Computed values

γ-InSe in space group R3m with Sn on 2% of its In sites, N(Sn) = 3.4×10²⁰ cm⁻³, bulk layered crystal, periodic array of neutral dopants, site beside 3 Se and 1 In (in its layer's upper half, along z), at the undoped r2SCAN+rVV10 lattice, a competing form, site symmetry 3m; r²SCAN+rVV10 (remark: not checked against measurements); energy relative to the preferred form with site symmetry m: 0.03 eV; mean Sn nearest-neighbour bond length: 2.774 Å; min. NN distance of Sn: 2.696 Å; largest distance from Sn to a nearest neighbor: 3.007 Å; displacement of the Sn atom from its ideal lattice site: 0.13 Å; M_tot per dopant: 0.81 μB
Si-substituted AlN (P63mc, Al-site dopant fraction 1.39%, dopant density 6.7×10²⁰ cm⁻³), periodic array of neutral dopants, at the undoped r2SCAN lattice, a competing form, site symmetry 3m; DFT-r2SCAN (remark: not checked against measurements); energy relative to the preferred form with site symmetry m: 0.15 eV; mean Si nearest-neighbour bond length: 1.780 Å; min. NN distance of Si: 1.779 Å; largest distance from Si to a nearest neighbor: 1.783 Å; displacement of the Si atom from its ideal lattice site: 0.01 Å